Computed values

compound & case & functional & remark & result \\
\hline
a-InGaZnO (In:Ga:Zn = 2:1:1) & Zn atom (bonded to 5 O at 2.01 to 2.34 Å), non-defective cell, melt-quench realization 4 & LAK on r2SCAN geometries & such values missed their lab check; a learned potential made the glass & QCC C_Q for Zn-67 5.1 MHz \\
a-InGaZnO (In:Ga:Zn = 1:3:2) & Zn atom (bonded to 5 O; to 4 O without the defect; 2.84 Å from the defect) at interstitial H (charge -1; as H on metal; nearest metals Zn at 1.6 Å, Ga at 1.8 Å, Zn at 2.8 Å, Zn at 2.9 Å and Ga at 2.9 Å) & HSE06 on r2SCAN geometries & such values missed their lab check; a learned potential made the glass; usually not the lowest form at this charge & QCC C_Q for Zn-67 -25.9 MHz \\
amorphous In-Zn-O with In:Zn = 1:2 & Zn atom (bonded to 4 O; 3.48 Å from the defect) at interstitial H (charge -1; as a hydroxyl; nearest metals Zn at 2.3 Å, Zn at 2.6 Å, Zn at 2.6 Å, Zn at 2.6 Å and Zn at 2.7 Å) & LAK on r2SCAN geometries & such values missed their lab check; a learned potential made the glass; it may ionize in a larger cell; metals trap two of the electrons, and in HSE06 such forms are almost never as stable as charge +1 & QCC C_Q for Zn-67 -7.6 MHz \\
amorphous In-Ga-Zn oxide (In:Ga:Zn = 2:1:2) & Zn atom (bonded to 5 O; to 4 O without the defect; 2.62 Å from the defect) at interstitial H (charge -1; as a hydroxyl; nearest metals Ga at 2.4 Å, Zn at 2.4 Å, Zn at 2.6 Å, Zn at 2.7 Å and Zn at 2.9 Å) & r2SCAN meta-GGA & such values missed their lab check; a learned potential made the glass; metals trap two of the electrons, and in HSE06 such forms are almost never as stable as charge +1; includes a lasting rearrangement of the glass & QCC C_Q for Zn-67 21.8 MHz; quadrupolar asymmetry parameter ηQ 0.49 \\